Calculated properties

r2SCAN predicts that CoFe$_{2}$ [No. 63] has a states at the Fermi level per eV per atom of its element (Fe 3d) of 0.32 and a states at the Fermi level per eV per atom of its element (Co 3d) of 0.14.
r2SCAN gives Al$_{3}$Pd$_{12}$Sb [No. 123] a states at the Fermi level per eV per atom of its element (Pd 4d) of 0.65, a states at the Fermi level per eV per atom of its element (Al 3p) of 0.17, a states at the Fermi level per eV per atom of its element (Sb 5s) of 0.031 and a states at the Fermi level per eV per atom of its element (Sb 5p) of 0.27.
r2SCAN predicts that CuHfGe [No. 139] has a states at the Fermi level per eV per atom of its element (Hf 5d) of 0.44, a states at the Fermi level per eV per atom of its element (Cu 3d) of 0.082, a states at the Fermi level per eV per atom of its element (Ge 4s) of 0.011 and a states at the Fermi level per eV per atom of its element (Ge 4p) of 0.11.
r2SCAN predicts that Al$_{2}$Zn$_{3}$Ca [No. 63] has a states at the Fermi level per eV per atom of its element (Ca 3d) of 0.26, a states at the Fermi level per eV per atom of its element (Zn 3d) of 0.007 and a states at the Fermi level per eV per atom of its element (Al 3p) of 0.19.
r2SCAN gives Sn$_{2}$RhCa [No. 63] a states at the Fermi level per eV per atom of its element (Ca 3d) of 0.26, a states at the Fermi level per eV per atom of its element (Rh 4d) of 0.36, a states at the Fermi level per eV per atom of its element (Sn 5s) of 0.048 and a states at the Fermi level per eV per atom of its element (Sn 5p) of 0.29.
r2SCAN predicts that Ga$_{3}$ZrSc$_{2}$ [No. 65] has a states at the Fermi level per eV per atom of its element (Sc 3d) of 0.82, a states at the Fermi level per eV per atom of its element (Zr 4d) of 1.05, a states at the Fermi level per eV per atom of its element (Ga 4s) of 0.061 and a states at the Fermi level per eV per atom of its element (Ga 4p) of 0.19.
r2SCAN predicts that InAu$_{4}$Mg$_{2}$Ca [No. 166] has a states at the Fermi level per eV per atom of its element (Ca 3d) of 0.41, a states at the Fermi level per eV per atom of its element (Au 5d) of 0.057, a states at the Fermi level per eV per atom of its element (In 5s) of 0.096 and a states at the Fermi level per eV per atom of its element (In 5p) of 0.54.
r2SCAN gives Al$_{3}$Zn$_{4}$MgY$_{2}$ [No. 115] a states at the Fermi level per eV per atom of its element (Y 4d) of 0.78, a states at the Fermi level per eV per atom of its element (Zn 3d) of 0.010 and a states at the Fermi level per eV per atom of its element (Al 3p) of 0.28.
r²SCAN+rVV10 gives Ca5Bi2Sb2 [Cmce] a states at the Fermi level per eV per atom of its element (Ca 3d) of 0.14, a states at the Fermi level per eV per atom of its element (Bi 6s) of 0.003, a states at the Fermi level per eV per atom of its element (Bi 6p) of 0.11, a states at the Fermi level per eV per atom of its element (Sb 5s) of 0.050 and a states at the Fermi level per eV per atom of its element (Sb 5p) of 0.38.
r2SCAN predicts that Ta$_{3}$TiSc$_{3}$N$_{8}$ [No. 166] has a states at the Fermi level per eV per atom of its element (Sc 3d) of 0.21, a states at the Fermi level per eV per atom of its element (Ti 3d) of 0.51, a states at the Fermi level per eV per atom of its element (Ta 5d) of 0.50 and a states at the Fermi level per eV per atom of its element (N 2p) of 0.094.
r2SCAN predicts that Fe$_{2}$Y$_{3}$Si$_{3}$ [No. 63] has a states at the Fermi level per eV per atom of its element (Y 4d) of 0.35, a states at the Fermi level per eV per atom of its element (Fe 3d) of 0.76 and a states at the Fermi level per eV per atom of its element (Si 3p) of 0.079.
r2SCAN predicts that Mn$_{20}$Si$_{12}$C [No. 10] has a states at the Fermi level per eV per atom of its element (Mn 3d) of 0.57, a states at the Fermi level per eV per atom of its element (Si 3p) of 0.13 and a states at the Fermi level per eV per atom of its element (C 2p) of 0.19.